First-principles data

[r²SCAN+U+rVV10] NH4FeS2O8 in R3, no. 146: maximum on-site magnetic moment = 4.07 μ_B, saturation magnetic polarisation Js = 0.00 T, magnetic energy difference ΔE = E_other − EFM (lowest-energy other order) = -4 meV per magnetic atom
[r²SCAN+DMFT at 600 K with a fixed double counting, paramagnetic] Mo5B6 in Cmmm: DMFT spectral gap in the paramagnetic state = 0.0 eV, DFT+DMFT mass enhancement factor = 1.10, electronic specific heat coefficient γ per formula unit from dynamical mean-field theory = 11.4 mJ/(mol K²), equal-time local moment from DMFT = 1.726 μ_B, long-time μ_loc (DMFT) = 0.10 μ_B
[r²SCAN+rVV10] AgPdO2 in P2/m: formation energy = -0.5 eV atom⁻¹
[r²SCAN+rVV10] Ca5P3H in P63/mcm, no. 193, (10-11) slab (remark: perhaps lowered by a distortion): surface energy γ = 1.0 J/m²
[HSE06 hybrid DFT] TiHf7O16 in P1, no. 1: formation energy = -3.5 eV atom⁻¹
[HSE06 hybrid DFT] AgAsTeO6 in P-31c, no. 163: theoretical band-gap energy = 2.1 eV
[derived from r²SCAN and from the RPA on formation and cohesion (on r²SCAN's orbitals)] Zr8N5 in R-3m: RPA–DFT formation energy discrepancy = 0.075 eV atom⁻¹
[r2SCAN meta-GGA] Ni3Mo2Ge in R-3m, no. 166: bulk modulus = 253 GPa
[r2SCAN meta-GGA] mullite-type Ga4Bi2O9: mass density = 7.14 g cm⁻³, energy relative to competing phases = -21 meV per atom, E_coh = 4.61 eV atom⁻¹
[r2SCAN meta-GGA] SrZrSi2O7 in P21/c, (110) surface: surface energy γ = 1.2 J/m²
[r2SCAN meta-GGA] BeMoO4 in I-4: mass density = 2.45 g cm⁻³, energy relative to competing phases = 13 meV per atom, E_coh = 5.82 eV atom⁻¹
[r²SCAN+DMFT at 600 K with J = 0.2 eV, paramagnetic] Ru2Ba3O7 in I4/mmm, no. 139, j: 0.2, double counting: following, bands: r2scan, kelvin: 600: DMFT spectral gap in the paramagnetic state = 0.0 eV, maximum single-axis long-lived local moment of the paramagnetic phase from DMFT = 0.56 μ_B, highest DMFT-calculated instantaneous local moment along the quantization axis = 1.53 μ_B